Simulation summary

With r2SCAN+rVV10, we obtain for vacancy-compensated Sr-doped Pca2₁ Hf₀.₅Zr₀.₅O₂, Sr on 3.12% of cation sites and vacancies on 1.56% of O sites (ε = -1% (biaxial), (111) film, Zr₁₆Hf₁₅SrO₆₃ SQS supercell, uniform P reversal, spacer and polar layers trading places) a volume per cation site (at the transition state) of 33.69 Å³ and a theoretical band gap (at the transition state) of 4.27 eV.